Computed values

orthorhombic RbGdHgS$_3$ in Cmcm | r2SCAN+rVV10 | shortest Hg–S bond length 2.46 Å | shortest Gd–S bond length 2.81 Å | shortest Rb–S bond length 3.31 Å
YCu2Cl6 in P-1 | r2SCAN+U+rVV10 | shortest Cu–Cl bond length 2.22 Å | shortest Y–Cl bond length 2.57 Å
orthorhombic Mg$_2$(OH)$_3$Cl in Pnma | r²SCAN | shortest O–H bond length 0.96 Å | shortest Mg–O bond length 2.05 Å | shortest H–Cl bond length 2.29 Å
tetragonal Ti$_2$W$_2$Mn in I4/mmm | r²SCAN | minimum W–W interatomic distance 2.69 Å | shortest Ti–Mn bond length 2.71 Å
tetragonal La$_4$Ge$_2$Sb in I$\bar{4}$2d | r²SCAN | shortest La–Ge bond length 3.06 Å | shortest La–Sb bond length 3.22 Å
Tl2PuGeTe4 in P2/m | r2SCAN+rVV10 | shortest Ge–Te bond length 3.00 Å | shortest Pu–Te bond length 3.03 Å | shortest Tl–Te bond length 3.38 Å
trigonal CsBiCdBr$_6$ in P312 | r2SCAN+rVV10 | shortest Cd–Br bond length 2.78 Å | shortest Bi–Br bond length 2.87 Å | shortest Cs–Br bond length 3.56 Å
LaYAs2 in R-3m | r2SCAN+rVV10 | shortest Y–As bond length 2.94 Å | shortest La–As bond length 3.05 Å